When tetragonal TaMo₂O₆ (P4̄2₁m) is calculated with r²SCAN+U, the formation enthalpy is -2.50 eV/atom. We ran GGA-PBEsol on tetragonal CoZn₂Sn (P4₂/mnm) and found that its total magnetic moment per atom is 0.00 μB per atom. We ran r²SCAN+U on the (101̄7) face of rhombohedral manganese orthotellurate (R3) and found that its surface energy is 0.93 J m-2. When triclinic Gd₄MgMnCr₂O₁₂ (P1̄) is calculated with GGA-PBEsol, the modulus of elasticity in shear is 93 GPa and the Young's modulus of elasticity is 239 GPa. We ran r²SCAN+rVV10 on monoclinic In₂HfGeTe₆ (C2) and found that its calculated band gap is 0.19 eV. When orthorhombic ScMn₂Ir₃Si₃ (Pnma) is calculated with r²SCAN, the ρ is 10.20 g/cm³, the energy above the convex hull of competing phases is 12 meV/atom, the cohesive energy per atom is 5.97 eV/atom and the DOS(E_F) is 0.22 per eV per atom. We ran r²SCAN+rVV10 on cubic dinitrogen tetroxide (Im3̄) (treated as non-magnetic) and found that its ρ is 2.09 g/cm³ and its cohesive energy per atom is 3.73 eV/atom. In the lab, N2O4 (solid, Im-3) shows a density of 1.979 g/cm³ (78 K). We ran r²SCAN on Y2ZnRuO6 (P21/c) and found that its formation enthalpy is -2.59 eV/atom.